First-principles data

OFR2 run on Ge5Te6 (space group C2/m) finished: N(E) within ~0.4 eV of E_F = 0.466 states/eV per atom
GGA-PBEsol run on 3R-copper indium oxide, Nb dopant on an In site (Nb_{In}), substituted fraction x = 1/7 finished: energy of substitution = -1.01 eV
HSE run on BaRhAl₆ (space group P4/mmm) finished: N(E) within ~0.4 eV of E_F = 0.310 states/eV per atom
AM05 run on CsKSeF6 (space group P312), neutral Cs interstitial, 27-atom cell finished: M_tot per cell = 1 Bohr magnetons, maximum site-projected spin moment = 0.181 Bohr magnetons
r²SCAN run on MoSiC₂(112̄0) surface (space group R3m), film thickness 7.7 Å finished: vacuum work function = 4.57 eV
GGA-PBEsol run on BaLa3, (11-20) film, about 11 Å thick finished: vacuum work function = 2.65 eV
GGA-PBEsol run on Ge₄Si₃ (space group Imm2), In dopant on a Si site (In_{Si}) (site 6 of 6), substituted fraction x = 1/12 finished: calculated energy gap between occupied and unoccupied states = 0.000 eV
PBEsol+SOC run on IrAl₃ (space group P6₃/mmc) finished: N(E) within ~0.4 eV of E_F = 0.231 states/eV per atom
GGA-PBEsol run on VP₂O₇ (space group P2₁), Cr dopant on a vanadium site (Cr_{V}), substituted fraction x = 1/4 finished: energy of substitution = 1.29 eV
HSE run on Cu3PS4 (space group Pmn21), Te substituting for S (site 1 of 3), 1 in 16 (remark: doubtful: it includes the strain energy of another functional's geometry) finished: energy of substitution = 1.13 eV
HSE run on In₄Al₃P₂As₅ (space group P1), neutral As-on-Al antisite (As_{Al}) (next to 4 As), calculated in a cell of 28 atoms finished: calculated width of the largest electronic gap close to E_F = 0.501 eV, calculated energy gap between occupied and unoccupied states = 0.501 eV
vdW-DF-cx run on SnSb₃Te₆, Cl dopant on a Te site (Cl_{Te}) (site 3 of 6) in a sheet, substituted fraction x = 1/12 finished: N(E) within ~0.4 eV of E_F = 0.329 states/eV per atom
HSE run on Sc₃Ru₃BP₂ (space group P6̄2m) finished: calculated band gap E_g = 0.00 eV
BLYP run on Zn5Se3Te2 (space group R3m), (11-20) surface, 8.2 Å film (remark: doubtful: it includes the strain energy of another functional's geometry) finished: surface energy γ = 0.11 J/m2
GGA-PBEsol run on V₈N(100) surface (space group P4₂/mnm), film thickness 12.9 Å finished: N(E) within ~0.2 eV of E_F = 1.085 states/eV per atom
SG4 run on SrPt₂In₃(110) surface (space group Cmcm), film thickness 20.2 Å (remark: doubtful: it includes the strain energy of another functional's geometry) finished: surface energy γ = 0.91 J/m2